TiIn2CuO6 [P2_1/c]; r2SCAN+U; formation energy per atom: -2.05 eV/atom
defect stannite ZnGa2Se4 [I-42m]; HSEsol; formation energy per atom: -0.77 eV/atom
TlPtCs [P6_3/mmc]; DFT (PBE); formation energy per atom: -0.08 eV/atom
PdSr2Ge2O7 [Cmcm]; DFT (r2SCAN); formation energy per atom: -2.14 eV/atom
AgPdMg2 [Fm-3m]; DFT (PBE); formation energy per atom: -0.48 eV/atom
monoclinic gallium(III) sulfide [Cc]; DFT (r2SCAN); formation energy per atom: -0.81 eV/atom [experimental value: formation enthalpy -516.3 kJ/mol (298 K)]
OsLaC [P4_2/mmc]; DFT (PBE); formation energy per atom: -0.03 eV/atom
TiNiF6 [R-3]; r2SCAN+U+rVV10; formation energy per atom: -3.14 eV/atom
tetragonal Mn2As [P4/nmm]; DFT (PBE); formation energy per atom: -0.17 eV/atom
BeGd2O4 [Cmc2_1]; DFT (r2SCAN); formation energy per atom: -3.38 eV/atom
AlCuNbH [P4/nmm]; DFT (r2SCAN); formation energy per atom: -0.26 eV/atom
NaTaF6 (sodium hexafluorotantalate) [Fm-3m]; DFT (r2SCAN); formation energy per atom: -3.47 eV/atom
W3Se4 [R-3]; r2SCAN+D4; formation energy per atom: -0.38 eV/atom
Ca4FeO5 [R-3m]; r2SCAN+rVV10; formation energy per atom: -2.86 eV/atom
LaSiTe3 [P2_1/c]; r2SCAN+rVV10; formation energy per atom: -1.02 eV/atom
MnLiH2 [R-3m]; DFT (r2SCAN); formation energy per atom: -0.15 eV/atom
NO2I [Pmmn]; r2SCAN+D4; formation energy per atom: -0.04 eV/atom
ZnCeSi [P6_3/mmc]; DFT (r2SCAN); formation energy per atom: -0.67 eV/atom
IrVO4 [Pmmm]; DFT (r2SCAN); formation energy per atom: -1.77 eV/atom
CdBaGe [P6_3/mmc]; DFT (r2SCAN); formation energy per atom: -0.58 eV/atom
FeTlSe2 [C2/m]; r2SCAN+rVV10; formation energy per atom: -0.46 eV/atom
BeBaSiO4 [Cm]; DFT (r2SCAN); formation energy per atom: -3.18 eV/atom
CsPuO4 [P4/mbm]; DFT (r2SCAN); formation energy per atom: -2.40 eV/atom
V2LiNaO6 [C2]; DFT (r2SCAN); formation energy per atom: -2.51 eV/atom
NiAs-type magnesium sulfide; DFT (r2SCAN); formation energy per atom: -1.41 eV/atom [experimental value: MgS (Fm-3m): formation enthalpy -346 kJ/mol, or -1.793 eV/atom (298.15 K)]
Ba4OCl6 (barium oxychloride) [P6_3mc]; r2SCAN+rVV10; formation energy per atom: -3.05 eV/atom
ThNH [Pnma]; r2SCANh; formation energy per atom: -1.48 eV/atom
NbNi4Li3O8 [C2/m]; r2SCAN+U; formation energy per atom: -1.91 eV/atom
BeCuS2 [P-4m2]; r2SCAN+rVV10; formation energy per atom: -0.74 eV/atom
CsCuBr3 (cesium copper tribromide) [I4/mcm]; r2SCAN+rVV10; formation energy per atom: -1.12 eV/atom
RhLi5O4 [C2/m]; DFT (r2SCAN); formation energy per atom: -1.72 eV/atom
MoUB4 [Cmmm]; DFT (PBEsol); formation energy per atom: -0.54 eV/atom